formula	space group	case	experimental value	functional	remark	result
(0 0 1)-oriented Co2Pt surface	I41/amd	11.0 Å thick film	-	N12	-	magnetization M 1.29 μB/atom
Pb2Ge5Se5Te2	Imm2	-	-	PET-MAD-S 1.6 (machine-learned potential)	-	formation energy -0.22 eV per atom
CuB2C8N8	-	Vac_C^0 (site 1 of 3) in a sheet, 19-site supercell	-	DFT-LDA	-	net spin magnetization integrated over the cell 3 μB; largest atomic spin magnetic moment 1.941 μB
(1 0 0)-oriented Au2Cu2SnBi surface	I4mm	4.2 Å thick film	-	HSE06 hybrid DFT	-	workfunction 3.98 eV
BaLaMn2S5	P4/mmm	S_Mn^0, 36-atom supercell, elemental reference states	-	r2SCAN meta-GGA	not the ground state; doubtful	defect formation enthalpy ΔH_f 3.21 eV
GeSb2Se4	R3m	Se_i^0, 28-atom supercell, elemental reference states	-	vdW-DF-C09	doubtful: it includes the strain energy of another functional's geometry	defect formation enthalpy ΔH_f 1.85 eV
SrPt3	R-3m	neutral O interstitial, 36-atom cell	-	MS-PBEl	-	mean density of states in a window of roughly ±0.4 eV centred on E_F 0.549 states/eV per atom
cubic RbMnCl3	-	-	RbMnCl3 (phase not stated): ordered moment = 3.9 μB (for Mn, 4.2 K, from (100)+(003)+(101) magnetic lines, neutron diffraction)	DD-PBE0	-	calculated largest energy gap near the Fermi level 6.140 eV; calculated energy gap between occupied and unoccupied states 6.140 eV; largest atomic spin magnetic moment 4.498 μB
(10-10)-oriented FeCo3Pd2 surface	P-3m1	4.5 Å thick film	-	HSEsol	-	largest atomic spin magnetic moment 3.298 μB
Sr2Zn5Sn3	Cmm2	Ba_Sr (next to 4 Sn and 12 Zn), 1/6 substitution	-	DFT (PBEsol)	-	substitution energy -0.07 eV
MgZn3O4	I4/mmm	(100) surface, 8.5 Å film	-	HISS	doubtful: it includes the strain energy of another functional's geometry	surface energy per unit area 0.86 J/m^2
Cr4Al13Si4	I-4m2	Ni_Si, 1/8 substitution	-	DFT (PBEsol)	-	mean density of states in a window of roughly ±0.4 eV centred on E_F 0.398 states/eV per atom; net spin magnetization integrated over the cell 0.000 μB; largest atomic spin magnetic moment 0.000 μB